additional O atom in a-Pd80Si20, mean over cells, at the most stable site | DFT-r2SCAN (remark: a learned potential made the glass) | nearest-neighbour distance of O 1.66 Å | N_c of O 4